Computed values

formula; space group; system; method; remark; result
CoLa2O6Zr; Fm-3m; -; PBE; "not the ground state; doubtful: the run may have ended in a false, metastable or unconverged electronic or spin state"; magnetic moment per atom 0.29 μB/atom
Mg2Se2TeZn; Immm; -; PET-OMat-S (machine-learned potential); without LO-TO splitting; highest optical phonon frequency at Γ 216 cm-1
MgGeN2; P3m1; -; r²SCAN; -; bulk modulus K 144 GPa
CoGe2Ni3Si2; Pm; +1.5% (001) biaxial strain; PBEsol; -; "electronic density of states near the Fermi level (within about 0.2 eV) 0.293 states/eV per atom; strain energy 4.851 meV/atom; half-trace of the in-plane stress tensor (compression negative) 4.091 GPa"
Ba2NbSbTe6; P-3m1; at a pressure of 3 GPa; PBEsol; -; "a-axis lattice constant 7.406 Å; c 6.491 Å; crystal density 6.759 g/cm^3; ⟨d_NN⟩ 2.992 Å; minimum first-shell distance around Te 2.800 Å; maximum first-shell bond length around tellurium 2.899 Å"
SbSn; P4/mmm; uniaxially strained by -0.75% along [110]; PBE+D3(BJ); -; "electronic density of states near the Fermi level (within about 0.2 eV) 0.538 states/eV per atom; strain energy 0.099 meV/atom; longitudinal stress in uniaxial tension (+) or compression (−) -0.103 GPa"
PbSb4Te7; P-3m1; -; PBE+D3(BJ); -; volume per atom 31.8 Å³/atom
Ba2O6PbSn; P4/mmm; -1% (100) biaxial strain; PBEsol; -; volume per atom 14.6 Å³/atom
ordered W0.5Mo0.5Te2; -; 2D sheet, ε_biax = +2% in plane; PBEsol; -; EA 3.89 eV
Na4PNI2; P3m1; -; r²SCAN; -; electronic density of states near the Fermi level (within about 0.2 eV) 0.219 states/eV per atom
ordered LiTa0.5Nb0.5S3; R3; -; PET-MAD-S 1.6 (machine-learned potential); doubtful: the cell is unstable against strain in DFT; "elastic tensor component C11 88.58 GPa; elastic tensor component C12 27.59 GPa; elastic tensor component C13 31.66 GPa; elastic tensor component C33 97.86 GPa; elastic tensor component C44 -3.85 GPa"
NbV; Cmmm; -; LAK; -; "electronic density of states near the Fermi level (within about 0.2 eV) 1.510 states/eV per atom; Fermi-surface average of v_F 4.072 10⁵ m/s"